DFT results

At the MACE-MPA-0 (machine-learned potential) level, a neutral Cu vacancy in stannite Cu2HgSnSe4 (32 atoms per supercell, pure elements as reference) shows a defect formation energy of 0.3 eV.

According to SevenNet-0 (machine-learned potential), a neutral La vacancy in LaYAl2O6 in R32 (40-atom cell, from the pure elements) has a defect formation energy of 11.9 eV.

At the MACE-MPA-0 (machine-learned potential) level, a neutral Ge vacancy in Ti2SiGe in Pmmm (32-atom cell, from the pure elements) shows a defect formation energy of 1.8 eV.

At the PBE level, a neutral B antisite on the C site (next to 2 C and 2 N) in orthorhombic BC2N in Pmm2, #25 (32 atoms per supercell, pure elements as reference) shows a defect formation energy of -1.1 eV.

According to LDA, a neutral Cd vacancy (site 2 of 2) in Cd2HgZn3Te6 in P3m1 (36-atom cell, from the pure elements) (remark: doubtful: it includes the strain energy of another functional's geometry) has a defect formation energy of 2.0 eV.

At the LDA level, a neutral Mo vacancy (11-fold site) in monoclinic Mo3Al8 in C2/m, #12 (supercell of 33 atoms, under aluminum-rich conditions) (remark: doubtful: it includes the strain energy of another functional's geometry) shows a defect formation energy of 1.3 eV.

At the r2SCAN level, a neutral W vacancy (next to 3 S and 3 Se) in trigonal ordered WS0.5Se1.5 in P3m1, #156 (24 atoms per supercell, pure elements as reference) (remark: doubtful: it includes the strain energy of another functional's geometry) shows a defect formation energy of 5.4 eV.

At the PET-OMat-S (machine-learned potential) level, a neutral Hf vacancy in AlB2-type hafnium diboride (supercell of 24 atoms, under hafnium-rich conditions) shows a defect formation energy of 5.0 eV.

At the MACE-MPA-0 (machine-learned potential) level, a neutral Si vacancy in C54 titanium disilicide in Fddd, #70 (supercell of 36 atoms, under silicon-rich conditions) shows a defect formation energy of 2.1 eV.

According to r2SCAN, a neutral N vacancy in tetragonal Li4NF in I41/a, #88 (24 atoms per supercell, pure elements as reference) (remark: doubtful: it includes the strain energy of another functional's geometry) has a defect formation energy of 4.3 eV.

According to r2SCAN, a neutral Sb vacancy in a sheet of BiSbSe3 (35 atoms per supercell, pure elements as reference) has a defect formation energy of 2.2 eV.

According to MACE-MPA-0+D3(BJ) (machine-learned potential), a neutral W self-interstitial in trigonal ordered WS1.5Se0.5 in P3m1, #156 ((0001) biaxial strain ε = +1%, 24-atom cell, relative to the pure elements) (remark: doubtful: the cells may differ in a second way, such as a distortion that only some of them made, so their differences needn't come from the stated change) has a defect formation energy of 2.9 eV.

According to PET-OMAD-S (machine-learned potential), a neutral Hf vacancy (next to 6 Se) in trigonal HfSeTe in P3m1, #156 (36 atoms per supercell, pure elements as reference) (remark: doubtful: it includes the strain energy of another functional's geometry) has a defect formation energy of 6.6 eV.

According to PBE, a neutral Ru vacancy (site 2 of 2) in monoclinic Ru3IrO8 in C2/m, #12 (24 atoms per supercell, pure elements as reference) (remark: doubtful: it includes the strain energy of another functional's geometry) has a defect formation energy of 4.0 eV.

According to WC, a neutral O interstitial in ZrTaB4 in P6/mmm (24-atom cell, from the pure elements) (remark: doubtful: it includes the strain energy of another functional's geometry) has a defect formation energy of 1.8 eV.

According to PBE, a neutral O vacancy (next to 3 Al and 1 Cd) in CdZnAl4O8 in F-43m (28-atom cell, from the pure elements) has a defect formation energy of 4.2 eV.

At the TPSS level, a neutral N vacancy (next to 1 In, 3 Sc and 2 Y) in monoclinic YSc2In2N5 in Cm, #8 (30 atoms per supercell, pure elements as reference) (remark: doubtful: it includes the strain energy of another functional's geometry) shows a defect formation energy of 3.4 eV.

At the r2SCAN level, a neutral Mg vacancy in trigonal MgLaGa in P31m, #157 (27 atoms per supercell, pure elements as reference) shows a defect formation energy of 1.5 eV.

According to PBEsol, a neutral Ta antisite on the Si site (next to 3 Mo, 5 Si and 2 Ta) in monoclinic TaWMoSi6 in Cm, #8 (27 atoms per supercell, pure elements as reference) has a defect formation energy of 2.3 eV.

According to LDA, a neutral Cu vacancy in tetragonal CaCuF4 in I4/mcm, #140 (24 atoms per supercell, pure elements as reference) (remark: doubtful: it includes the strain energy of another functional's geometry) has a defect formation energy of 4.0 eV.

According to PBE, a neutral Ga self-interstitial in tetragonal gallium(III) arsenide in I-4m2, #119 (-3% biaxial (001) strain, 32-atom supercell, As-rich conditions) (remark: doubtful: it includes the strain energy of another functional's geometry) has a defect formation energy of 3.9 eV.

At the PBE level, a neutral K vacancy in trigonal potassium hexafluorotitanate(IV) in P-3, #147 (27 atoms per supercell, pure elements as reference) shows a defect formation energy of 6.8 eV.

At the r2SCAN level, a neutral H interstitial defect in monoclinic ordered Mg0.75Cd0.125Zn0.125O in P2/m, #10 (32 atoms per supercell, pure elements as reference) shows a defect formation energy of 2.6 eV.

At the r2SCAN level, a neutral W antisite on the Ta site in orthorhombic Ta2W2CN3 in Cmm2, #35 (32 atoms per supercell, pure elements as reference) shows a defect formation energy of 2.0 eV.

At the PBE+D3(BJ) level, a neutral Se vacancy (site 4 of 4) in WMoS2Se2 in P3m1 (36-atom cell, from the pure elements) shows a defect formation energy of 2.9 eV.

According to PET-OMAD-S (machine-learned potential), a neutral As vacancy in tetragonal BaAg2As2 in I4/mmm, #139 (25 atoms per supercell, pure elements as reference) has a defect formation energy of 0.9 eV.

At the PBEsol level, a neutral Zn antisite on the Cd site (site 2 of 3) in monoclinic ordered Cd0.5Zn0.5Se0.5Te0.5 in Cm, #8 (24 atoms per supercell, pure elements as reference) shows a defect formation energy of 0.0 eV.

At the vdW-DF-C09 level, a neutral Mo antisite on the Ta site in trigonal TaMoS3Se in P3m1, #156 (24 atoms per supercell, pure elements as reference) (remark: doubtful: it includes the strain energy of another functional's geometry) shows a defect formation energy of 0.5 eV.

At the SevenNet-0+D3(BJ) (machine-learned potential) level, a neutral S vacancy (site 1 of 2) in trigonal ordered In0.75Ga0.25Se0.5S0.5 in P3m1, #156 (32 atoms per supercell, pure elements as reference) shows a defect formation energy of 2.1 eV.

At the MACE-MPA-0 (machine-learned potential) level, a neutral Bi vacancy in maldonite (Au2Bi) (supercell of 24 atoms, under gold-rich conditions) shows a defect formation energy of 0.4 eV.

At the PBEsol level, a neutral As interstitial in Al4P3As in R3m (48-atom cell, from the pure elements) shows a defect formation energy of 3.3 eV.

At the SevenNet-0 (machine-learned potential) level, a neutral Cd vacancy (next to 1 S and 3 Te) in trigonal Cd3SSeTe in P3m1, #156 (24 atoms per supercell, pure elements as reference) shows a defect formation energy of 1.9 eV.